{"compound": "β-Ga2O3", "space_group": "#12", "system": "Fe-Li pair (Fe_Ga–Li_Ga), charge +1, spin 3, on the Ga site with 4 O at a mean 1.84 Å and the Ga site with 6 O at a mean 2.00 Å, about C1 symmetry", "method": "HSE", "net spin on all the Fe atoms [electrons]": 3.56, "net spin on all the Ga atoms [electrons]": -0.01, "net spin on all the Li atoms [electrons]": 0.00, "net spin on all the O atoms [electrons]": 2.45}